| compound | case | method | d(Al–N) in the adsorbate [angstrom] | maximum C-N bond length within the adsorbate [angstrom] |
|---|---|---|---|---|
| Al(iPr-amd)(CH3) adsorbed on Al/Cu-terminated η2-CuAl(001) (axes b < c < a) | iPr-amd: N,N'-diisopropylacetamidinate | rev-vdW-DF2 | 1.97 | 1.57 |